Calculations on Y2Te2Se in R-3m with r2SCAN+rVV10 yield a computed Eg (freestanding monolayer) of 1.31 eV.
With vdW-DF3-opt2, we obtain for Ca4S3 in R-3m a computed Eg (freestanding monolayer) of 0.00 eV.